Calculations on SrBa2F6 in P-3m1, no. 164 with DFT-PBEsol yield a length of lattice vector a of 4.257 Å, a cell length c of 10.41 Å, a D_calc of 4.841 g/cm^3, a mean nearest-neighbour distance of 2.560 Å, a minimum first-shell distance around F of 2.464 Å and a maximum distance from F to its first-shell neighbors of 3.082 Å.